| formula | symmetry | case | functional | remark | result |
|---|---|---|---|---|---|
| Cu | Fm3̄m, No. 225 | germanium atoms randomly occupying copper lattice sites, defect-to-lattice-site ratio 5.8:100, frozen ions, orientationally averaged | LDA + Kubo-Greenwood on PBEsol geometries | - | residual resistivity ρ0 14.3 μΩ·cm; specific residual resistivity of the defects ρ0/c 2.5 μΩ cm per % of sites |
| Ru₂₄Mo₃₆N₄₀ (amorphous) | - | simulated melt quench, clamped nuclei | r2SCAN + Kubo-Greenwood on PBEsol geometries | this method missed its lab check on glasses; a learned potential made the glass | residual resistivity ρ0 203 μΩ·cm |
| Ta | Im3̄m, No. 229 | magnesium atoms randomly occupying tantalum lattice sites, defect-to-lattice-site ratio 3.0:100, frozen ions, orientationally averaged | PBEsol + Kubo-Greenwood | - | residual resistivity ρ0 15.9 μΩ·cm; specific residual resistivity of the defects ρ0/c 5.3 μΩ cm per % of sites |
| intermetallic RhAl | Pm3̄m, No. 221 | titanium atoms randomly occupying aluminum lattice sites, 2.8 defects per 100 lattice sites, i.e. 6% of the Al sublattice, static lattice, directionally averaged | LDA + Kubo-Greenwood on PBEsol geometries | the extrapolation to zero broadening is over 20% unsure | residual resistivity ρ0 40.7 μΩ·cm; specific residual resistivity of the defects ρ0/c 14 μΩ cm per % of sites |
| Rh | Fm3̄m, No. 225 | tantalum atoms randomly occupying rhodium lattice sites, defect-to-lattice-site ratio 5.8:100, frozen ions, orientationally averaged | PBEsol + Kubo-Greenwood | - | residual resistivity ρ0 15.6 μΩ·cm; specific residual resistivity of the defects ρ0/c 2.7 μΩ cm per % of sites |
| intermetallic NiAl | Pm3̄m, No. 221 | platinum atoms randomly occupying nickel lattice sites, 25.0 defects per 100 lattice sites, i.e. 50% of the Ni sublattice, static lattice, directionally averaged | PBEsol + Kubo-Greenwood | spin-orbit coupling, which is left out, would probably raise it | residual resistivity ρ0 11.9 μΩ·cm; specific residual resistivity of the defects ρ0/c 0.48 μΩ cm per % of sites |
| intermetallic RuAl | Pm3̄m, No. 221 | magnesium atoms randomly occupying ruthenium lattice sites, 6.1 defects per 100 lattice sites, i.e. 12% of the Ru sublattice, static lattice, directionally averaged | r2SCAN + Kubo-Greenwood on PBEsol geometries | - | residual resistivity ρ0 57.9 μΩ·cm; specific residual resistivity of the defects ρ0/c 9.4 μΩ cm per % of sites |
| intermetallic Al₃Sc | Pm3̄m, No. 221 | phosphorus atoms randomly occupying aluminum lattice sites, 2.9 defects per 100 lattice sites, i.e. 4% of the Al sublattice, static lattice, directionally averaged | LDA + Kubo-Greenwood on PBEsol geometries | - | residual resistivity ρ0 19.7 μΩ·cm; specific residual resistivity of the defects ρ0/c 6.8 μΩ cm per % of sites |